Calculated properties

Mo (space group Im$\bar{3}$m), defect pair of interstitial hydrogen and off-center fluorine substituting for molybdenum, 108-atom host supercell by r2SCAN (remark: not checked against measurements; may include binding to the vacancy beside F; the interaction reaches far, so further shells and periodic images may matter; only an order of magnitude, with no vibrational entropy) → log10 of the equilibrium association constant K = [XY]/([X][Y]) in dilute solution at 100 °C (pair and free-solute concentrations per host atom) 13.2, log10 of the equilibrium association constant K = [XY]/([X][Y]) in dilute solution at 400 °C (pair and free-solute concentrations per host atom) 7.3